[r2SCAN] SrFe2Ni3 (space group P6/mmm): maximum on-site magnetic moment = 3.02 μB, magnetization = 0.96 T, absolute value of the spin polarization at E_F = 29 %, ferromagnetic stabilization energy relative to the lowest competing magnetic order = 68 meV per magnetic atom
[r2SCAN] Zn8Sc6Ti6N9 (space group P-3): maximum on-site magnetic moment = 0.44 μB, magnetization = 0.06 T, absolute value of the spin polarization at E_F = 28 %, ferromagnetic stabilization energy relative to the lowest competing magnetic order = 8 meV per magnetic atom
[LAK] AlMg16P31Sr32 (space group Cm) (remark: the magnetic order is undecided): maximum on-site magnetic moment = 0.35 μB, magnetization = 0.01 T
[r²SCAN+D4] ScTe3 (space group P3m1): maximum on-site magnetic moment = 1.12 μB, magnetization = 0.00 T, absolute value of the spin polarization at E_F = 0.00 %, ferromagnetic stabilization energy relative to the lowest competing magnetic order = -57.2 meV per magnetic atom
[r²SCAN+U] KMn2(PO4)3 (space group R-3): maximum on-site magnetic moment = 2.64 μB, magnetization = 0.00 T, ferromagnetic stabilization energy relative to the lowest competing magnetic order = -3 meV per magnetic atom
[r2SCAN] Co2Pt9 (space group I4/mmm): maximum on-site magnetic moment = 2.27 μB, magnetization = 0.52 T, absolute value of the spin polarization at E_F = 28 %, ferromagnetic stabilization energy relative to the lowest competing magnetic order = 8 meV per magnetic atom
[r2SCAN] CoCu14H16NbNi14 (space group P4): maximum on-site magnetic moment = 1.56 μB, magnetization = 0.00 T, absolute value of the spin polarization at E_F = 0.00 %, ferromagnetic stabilization energy relative to the lowest competing magnetic order = -5 meV per magnetic atom
[r²SCAN+rVV10] As3Sr3Yb2 (space group P63/mcm) (remark: the magnetic order is undecided): maximum on-site magnetic moment = 0.06 μB, magnetization = 0.05 T
[r2SCAN] Pd3Ru4V8 (space group I4/mmm) (remark: the magnetic order is undecided): maximum on-site magnetic moment = 1.40 μB, magnetization = 0.00 T, absolute value of the spin polarization at E_F = 0.00 %, ferromagnetic stabilization energy relative to the lowest competing magnetic order = -0.7 meV per magnetic atom
[HSE06] TlCu9MgMnSb4S13 (space group C2): maximum on-site magnetic moment = 4.23 μB, magnetization = 0.10 T
[r2SCAN] Ge5Mn6Pd7 (space group Imm2): maximum on-site magnetic moment = 4.06 μB, magnetization = 1.01 T, absolute value of the spin polarization at E_F = 31 %, ferromagnetic stabilization energy relative to the lowest competing magnetic order = 68 meV per magnetic atom
[r²SCAN+U] CrO3V (space group R32): maximum on-site magnetic moment = 2.39 μB, magnetization = 0.00 T, ferromagnetic stabilization energy relative to the lowest competing magnetic order = -35 meV per magnetic atom
[r2SCAN] O7P2V (space group P-1) (remark: the magnetic order is undecided): maximum on-site magnetic moment = 0.80 μB, magnetization = 0.09 T, ferromagnetic stabilization energy relative to the lowest competing magnetic order = 0.0 meV per magnetic atom
[r2SCAN] Ti2FeAl3 (space group R-3m): maximum on-site magnetic moment = 2.37 μB, magnetization = 0.19 T, absolute value of the spin polarization at E_F = 24 %, ferromagnetic stabilization energy relative to the lowest competing magnetic order = 22 meV per magnetic atom
[r2SCAN] Co5Zn8 (space group I-43m): maximum on-site magnetic moment = 1.74 μB, magnetization = 0.00 T, absolute value of the spin polarization at E_F = 0.00 %, ferromagnetic stabilization energy relative to the lowest competing magnetic order = -29 meV per magnetic atom
[r2SCAN] Fe7InMgS32Sc15 (space group R3m): maximum on-site magnetic moment = 3.35 μB, magnetization = 0.04 T, ferromagnetic stabilization energy relative to the lowest competing magnetic order = -14.7 meV per magnetic atom
[r²SCAN+U] CoMn2O24P6Ti3 (space group R3) (remark: the magnetic order is undecided): maximum on-site magnetic moment = 4.35 μB, magnetization = 0.34 T, ferromagnetic stabilization energy relative to the lowest competing magnetic order = -1 meV per magnetic atom
[r2SCAN] AlBa16Li8Sc8Si15 (space group P1) (remark: the magnetic order is undecided): maximum on-site magnetic moment = 0.15 μB, magnetization = 0.01 T, absolute value of the spin polarization at E_F = 21 %
[SCAN] layered perovskite O4Sr2V (remark: the magnetic order is undecided): maximum on-site magnetic moment = 0.78 μB, magnetization = 0.13 T, absolute value of the spin polarization at E_F = 98 %, ferromagnetic stabilization energy relative to the lowest competing magnetic order = -1 meV per magnetic atom
[r2SCAN] AsGd16O40Si7 (space group P1) (remark: the magnetic order is undecided): maximum on-site magnetic moment = 6.89 μB, magnetization = 0.21 T, ferromagnetic stabilization energy relative to the lowest competing magnetic order = -2 meV per magnetic atom
[r2SCAN] FeNiSn (space group Cmcm): maximum on-site magnetic moment = 2.94 μB, magnetization = 0.00 T, absolute value of the spin polarization at E_F = 0.00 %, ferromagnetic stabilization energy relative to the lowest competing magnetic order = -77 meV per magnetic atom
[r2SCAN] Ba7CaFe16N32Sr16 (space group P1): maximum on-site magnetic moment = 1.76 μB, magnetization = 0.00 T
[r²SCAN+rVV10] K2Ni9In2Sn5 (space group P-3m1) (remark: the magnetic order is undecided): maximum on-site magnetic moment = 0.13 μB, magnetization = 0.02 T, absolute value of the spin polarization at E_F = 29 %, ferromagnetic stabilization energy relative to the lowest competing magnetic order = 1 meV per magnetic atom
[r²SCAN+rVV10] KSr2Cr4P4 (space group P4mm): maximum on-site magnetic moment = 2.84 μB, magnetization = 0.00 T, absolute value of the spin polarization at E_F = 0.00 %, ferromagnetic stabilization energy relative to the lowest competing magnetic order = -139 meV per magnetic atom
[HSE06] Co2Mg3O8Sc2 (space group C2/m): maximum on-site magnetic moment = 2.60 μB, magnetization = 0.00 T, ferromagnetic stabilization energy relative to the lowest competing magnetic order = -82 meV per magnetic atom
[r2SCAN] FeB-type lanthanum monosilicide: maximum on-site magnetic moment = 0.08 μB, magnetization = 0.00 T, absolute value of the spin polarization at E_F = 0.00 %, ferromagnetic stabilization energy relative to the lowest competing magnetic order = -8 meV per magnetic atom
[r2SCAN] Mg3Ni4O24ScTi8 (space group R3): maximum on-site magnetic moment = 1.58 μB, magnetization = 0.20 T, absolute value of the spin polarization at E_F = 100 %, ferromagnetic stabilization energy relative to the lowest competing magnetic order = 6 meV per magnetic atom
[r²SCAN+U+rVV10] alpha-copper(II) orthovanadate (space group P-1): maximum on-site magnetic moment = 0.72 μB, magnetization = 0.00 T, ferromagnetic stabilization energy relative to the lowest competing magnetic order = -5 meV per magnetic atom
[r2SCAN] Ga5Rh6Ta (space group Cmmm) (remark: the magnetic order is undecided): maximum on-site magnetic moment = 0.11 μB, magnetization = 0.05 T, absolute value of the spin polarization at E_F = 3 %, ferromagnetic stabilization energy relative to the lowest competing magnetic order = 1 meV per magnetic atom
[r2SCAN] Co2CuNi2 (space group R3m) (remark: the magnetic order is undecided): maximum on-site magnetic moment = 1.99 μB, magnetization = 1.09 T, absolute value of the spin polarization at E_F = 69 %, ferromagnetic stabilization energy relative to the lowest competing magnetic order = 0.4 meV per magnetic atom
[r2SCAN] Ba2O9Ti5 (space group P4/mmm) (remark: the magnetic order is undecided): maximum on-site magnetic moment = 0.35 μB, magnetization = 0.02 T, absolute value of the spin polarization at E_F = 37 %, ferromagnetic stabilization energy relative to the lowest competing magnetic order = -4 meV per magnetic atom
[r2SCAN] Cr3C6Sb2Te2 (space group P-3m1) (remark: the magnetic order is undecided): maximum on-site magnetic moment = 3.37 μB, magnetization = 0.14 T, absolute value of the spin polarization at E_F = 15 %, ferromagnetic stabilization energy relative to the lowest competing magnetic order = -162 meV per magnetic atom